Computed values

We ran r²SCAN on ScTa5C5 [Cm] and found that its shear elastic modulus is 179 GPa and its Young's modulus E is 437 GPa.
When Rb3SnBr6 [R-3] is calculated with r²SCAN, the shear elastic modulus is 4 GPa and the Young's modulus E is 11 GPa.
When Y₁₂Si₅S₂₈ [P1] is calculated with r²SCAN, the shear elastic modulus is 34 GPa and the Young's modulus E is 88 GPa.
We ran r²SCAN on Y₃Tl [P6₃/mmc] and found that its shear elastic modulus is 27 GPa and its Young's modulus E is 69 GPa.
When ScNbNi₆ [P6₃/mmc] is calculated with r²SCAN, the shear elastic modulus is 96 GPa and the Young's modulus E is 248 GPa.
When Ni₃AlO₆ [P3̄m1] is calculated with r²SCAN, the shear elastic modulus is 57 GPa and the Young's modulus E is 154 GPa.
We ran r2SCAN+rVV10 on Sm2Ga3Ge [Pmm2] and found that its shear elastic modulus is 65 GPa and its Young's modulus E is 156 GPa.
When Ba₃SiS₅ [Pnma] is calculated with r2SCAN+rVV10, the shear elastic modulus is 25 GPa and the Young's modulus E is 63 GPa.